DFT results

LAK on r2SCAN geometries gives an O atom (bonded to 2 Ga and 1 Zn; 3.08 Å from the defect) at an O vacancy holding one H (charge -1; as H on metal; the missing O was bonded to 2 In and 2 Zn; nearest metals In at 1.7 Å, Zn at 1.8 Å, In at 2.1 Å, Zn at 2.3 Å and Ga at 3.4 Å) in low-density a-InGaZnO4 (ρ = 5.24 g/cm³) (remark: such values missed their lab check; a learned potential made the glass; it may ionize in a larger cell; metals trap two of the electrons, and in HSE06 such forms are almost never as stable as charge +1) a quadrupole coupling C_Q of ¹⁷O of 4.91 MHz.
r2SCAN meta-GGA gives an O atom (bonded to 3 Zn; to 4 Zn without the defect; 1.61 Å from the defect) at interstitial H (charge -1; as a hydroxyl; nearest metals Zn at 2.3 Å, Zn at 2.3 Å, Zn at 2.6 Å, Zn at 2.7 Å and Zn at 2.9 Å) in a-InZnO (In:Zn = 1:5) (remark: such values missed their lab check; a learned potential made the glass; it may ionize in a larger cell; metals trap two of the electrons, and in HSE06 such forms are almost never as stable as charge +1; the sign means little, as η is near 1) a quadrupole coupling C_Q of ¹⁷O of 3.38 MHz and a field-gradient asymmetry η of 0.95.
HSE06 on r2SCAN geometries predicts that an O atom (bonded to 4 In; 3.74 Å from the defect) at interstitial H (charge +1; as a hydroxyl; nearest metals Zn at 2.5 Å, Zn at 2.6 Å, Ga at 2.7 Å, In at 2.7 Å and In at 2.9 Å) in amorphous In-Ga-Zn oxide (In:Ga:Zn = 2:2:1) (remark: such values missed their lab check; a learned potential made the glass) has a quadrupole coupling C_Q of ¹⁷O of -2.14 MHz.
HSE06 on r2SCAN geometries predicts that an O atom (bonded to 4 In; 2.73 Å from the defect) at interstitial H (charge -1; as H on metal; nearest metals Zn at 1.7 Å, In at 1.8 Å, In at 3.1 Å, Zn at 3.1 Å and In at 3.3 Å) in a-InZnO (In:Zn = 1:1) (remark: such values missed their lab check; a learned potential made the glass; usually not the lowest form at this charge; includes a lasting rearrangement of the glass) has a quadrupole coupling C_Q of ¹⁷O of -2.72 MHz.
LAK on r2SCAN geometries predicts that an O atom (bonded to 4 In; 3.58 Å from the defect) at interstitial H (charge -1; as a hydroxyl; nearest metals In at 2.5 Å, In at 2.5 Å, In at 2.8 Å, In at 3.0 Å and In at 3.1 Å) in a-InGaO (In:Ga = 3:1) (remark: such values missed their lab check; a learned potential made the glass; it may ionize in a larger cell; metals trap two of the electrons, and in HSE06 such forms are almost never as stable as charge +1; includes a lasting rearrangement of the glass) has a quadrupole coupling C_Q of ¹⁷O of 2.89 MHz.
LAK on r2SCAN geometries predicts that an O atom (bonded to 1 In and 3 Zn; 2.68 Å from the defect) at interstitial H (charge -1; as a hydroxyl; nearest metals Zn at 2.3 Å, Zn at 2.4 Å, In at 2.5 Å, In at 2.7 Å and In at 3.3 Å) in amorphous InGaZnO_x (In/Ga/Zn molar ratio 2/1/2) (remark: such values missed their lab check; a learned potential made the glass; metals trap two of the electrons, and in HSE06 such forms are almost never as stable as charge +1; includes a lasting rearrangement of the glass) has a quadrupole coupling C_Q of ¹⁷O of 3.40 MHz.
HSE06 on r2SCAN geometries predicts that an O atom (bonded to 3 In and 1 Ga; 2.91 Å from the defect) at interstitial H (charge -1; as a hydroxyl; nearest metals Zn at 2.4 Å, Ga at 2.9 Å, In at 2.9 Å, In at 2.9 Å and In at 3.0 Å) in amorphous In-Ga-Zn oxide (In:Ga:Zn = 2:1:1) (remark: such values missed their lab check; a learned potential made the glass; it may ionize in a larger cell; metals trap two of the electrons, and in HSE06 such forms are almost never as stable as charge +1) has a quadrupole coupling C_Q of ¹⁷O of 1.95 MHz.
r2SCAN meta-GGA predicts that an O atom (bonded to 4 In; to 3 In and 1 Zn without the defect; 2.55 Å from the defect) at interstitial H (charge -1; as H on metal; nearest metals Zn at 1.7 Å, In at 2.1 Å, Ga at 2.2 Å, In at 3.2 Å and In at 3.7 Å) in amorphous InGaZnO_x (In/Ga/Zn molar ratio 4/1/1) (remark: such values missed their lab check; a learned potential made the glass; usually not the lowest form at this charge; includes a lasting rearrangement of the glass) has a quadrupole coupling C_Q of ¹⁷O of 2.98 MHz and a field-gradient asymmetry η of 0.74.
r2SCAN with semicore states predicts that an O atom (bonded to 1 Ga and 2 Zn at 1.80 to 1.93 Å) (the higher in coupling of 2 such) in a-GaZnO (Ga:Zn = 1:1) (no defects, quench #1) (remark: such values missed their lab check; a learned potential made the glass) has a quadrupole coupling C_Q of ¹⁷O of 5.74 MHz.
r2SCAN with semicore states predicts that an O atom (bonded to 2 In and 1 Ga at 1.80 to 2.13 Å) in a-InGaO (In:Ga = 1:5) (no defects, quench #2) (remark: such values missed their lab check; a learned potential made the glass) has a quadrupole coupling C_Q of ¹⁷O of 5.87 MHz.
r2SCAN meta-GGA predicts that an O atom (bonded to 2 In and 1 Ga; 3.66 Å from the defect) at interstitial H (charge +1; as a hydroxyl; nearest metals In at 2.6 Å, In at 2.7 Å, Ga at 2.8 Å, In at 2.8 Å and Ga at 2.9 Å) in amorphous In-Ga oxide (In:Ga = 1:1) (remark: such values missed their lab check; a learned potential made the glass) has a quadrupole coupling C_Q of ¹⁷O of 5.68 MHz and a field-gradient asymmetry η of 0.31.
r2SCAN with semicore states gives an O atom (bonded to 3 Ga at 1.81 to 2.06 Å) in amorphous Ga2O3 (defect-free, quenched sample 1) (remark: such values missed their lab check; a learned potential made the glass) a quadrupole coupling C_Q of ¹⁷O of 5.46 MHz.